First-principles data

monoclinic HfO2 (space group P21/c), Cr on Hf's site, charge -1, spin 3/2, about C1 symmetry, nucleus: O with 3 Hf at 2.07 to 2.12 Å, 2.75 Å from the atom with the most spin / r2SCAN on HSE06 geometries (remark: in a test radical the isotropic part was over 25% off the all-electron value) / isotropic hyperfine parameter a for ¹⁷O: -3.76 MHz / uniaxial hyperfine constant b of the oxygen-17 nucleus (A∥ = a + 2b): -1.15 MHz
α-quartz SiO₂ (space group #154), complex formed by the O vacancy and Si-site Ge, charge +1, spin 1/2, about C1 symmetry, nucleus: O with 2 Si at 1.61 Å, 4.28 Å from the atom with the most spin / r2SCAN on HSE06 geometries (remark: this charge is never the stable one; in a test radical the isotropic part was over 25% off the all-electron value) / isotropic hyperfine parameter a for ¹⁷O: -5.85 MHz / uniaxial hyperfine constant b of the oxygen-17 nucleus (A∥ = a + 2b): -0.75 MHz